Calculated properties

When thermal ALD of CoSi2 on Si-terminated CoSi2(111) using Co(iPr-dad)2 followed by Si3H8 (doses: 10 Pa for 2 s then 100 Pa for 10 s, with 5 s purges, iPr-dad: 1,4-diisopropyl-1,4-diazabutadiene) is calculated with a mean-field microkinetic model on RPBE//rev-vdW-DF2 (worse than guessing on published processes) (remark: this model missed its lab check; growth from the precursor alone may be false; the model has no sink for the precursor's carbon, so any that stays limits growth; no growth of CoSi2; that may be false, as this functional puts deposition too far uphill), the net Co deposition per ALD cycle at 100 °C is 0.00 atoms/nm², the net Si deposition per ALD cycle at 100 °C is 0.00 atoms/nm², the net Co deposition per ALD cycle at 200 °C is 0.00 atoms/nm², the net Si deposition per ALD cycle at 200 °C is 0.00 atoms/nm², the net Co deposition per ALD cycle at 300 °C is 0.00 atoms/nm² and the net Si deposition per ALD cycle at 300 °C is 0.00 atoms/nm².
When thermal ALD of CoSi on Co/Si-terminated CoSi(100) from Co2(CO)8, then SiH3Cl (doses: 10 Pa for 2 s then 100 Pa for 10 s, with 5 s purges) is calculated with a mean-field microkinetic model on RPBE//rev-vdW-DF2 (worse than guessing on published processes) (remark: this model missed its lab check; growth from the precursor alone may be false; the model has no sink for the precursor's carbon, so any that stays limits growth; unlimited, CVD-like growth from an endless supply of gas, off the film's composition, with solid C favoured), the net Co deposition per ALD cycle at 400 °C is 140000 atoms/nm² and the net Si deposition per ALD cycle at 400 °C is 280000 atoms/nm².